Simulation summary

Compound	System	Method	Remark	Bader charge on Ti at the site of attack [e]	Bader effective charge of the departing O atom [e]
amorphous TiO2	reaction Ti-O + H2 → Ti-H + H-O of one molecule with one Ti-O bond, at one 1.87 Å bond picked for a low transition state, with the attacked Ti bonded to 5 O, and the leaving O to 3 Ti at angles of 101° and 124° to the bond, before the molecule comes	r2SCAN+rVV10	a learned potential made the glass	2.27	-1.16